Simulation summary

barium chromate (BaCrO4) in Pnma, #62
functional: HSE06 hybrid DFT
calculated electronic band gap: 4.39 eV
measured: band gap = 2.63 eV

MnAs3 in Pnma
functional: r2SCAN meta-GGA
local magnetic moment on Mn: 3.67 μB

Ag5Au4Zn in P-1
functional: r2SCAN meta-GGA
total DOS at the Fermi energy calculated with SOC: 0.27 per eV per atom

La-Pt-Sn compound La2Pt2Sn in P4/mbm, #127
functional: r2SCAN meta-GGA
NN Pt–Pt separation: 2.89 Å
La–Pt nearest-neighbor distance: 2.95 Å
Pt–Sn nearest-neighbor distance: 3.12 Å

Hf-Ti-Zn compound Hf2TiZn6 in P6/mmm, #191
functional: r2SCAN meta-GGA
average Bader volume per Hf atom: 15.4 Å³
average Bader volume per Ti atom: 12.3 Å³
average Bader volume per Zn atom: 16.9 Å³

Mo-Pt-Al compound MoPt6Al in P4/mmm, #123
functional: r2SCAN meta-GGA
ratio of absorption cross-section to particle volume for a small sphere suspended in water at wavelengths of 400 to 700 nm: 8.3 μm²/μm³
ratio of absorption cross-section to particle volume for a small sphere suspended in water at wavelengths of 700 to 1350 nm: 3.1 μm²/μm³

ScAu4In in Cmmm
functional: r2SCAN meta-GGA
Im ε_inter at ħω = 0.5 eV: 42
Im ε_inter at ħω = 0.75 eV: 28
Im ε_inter at ħω = 1 eV: 28
Im ε_inter at ħω = 1.25 eV: 25
Im ε_inter at ħω = 1.5 eV: 22
Im ε_inter at ħω = 2 eV: 21

CsBeScTe3 in Cmcm
functional: r2SCAN+rVV10
me* along a: 0.29 m_e
c-axis electron effective mass: 1.5 m_e
b-axis electron effective mass: 11 m_e

silver hafnium sulfide (AgHf2S4) in Fd-3m, #227
functional: r2SCAN meta-GGA
heat of formation: -1.45 eV atom⁻¹

copper scandium selenide (CuScSe2) in C2/m, #12
functional: r2SCAN meta-GGA
K0: 62 GPa

calcium nickel platinum germanide (Ca2Ni3PtGe4) in P-4m2, #115
functional: r2SCAN meta-GGA
saturation magnetisation μ_0M_s: 0.040 T
degree of spin polarisation at the Fermi energy: -1 %

potassium thallium chromium bromide (K3Tl3CrBr8) in C2/m, #12
functional: r2SCAN+U+rVV10
heat of formation: -1.32 eV atom⁻¹